Simulation summary

Formula; Symmetry; Method; G-modulus [GPa]; Modulus of elasticity [GPa]
Re2B; I4/mcm, No. 140; DFT-r2SCAN; 138; 371
SrCa(CO3)2; R-3, No. 148; DFT-r2SCAN; 27; 72
CaBi2XeO4; P4/mmm, No. 123; r2SCAN+rVV10; 20.7; 51
HfCrSi; Pnma, No. 62; DFT-r2SCAN; 97; 234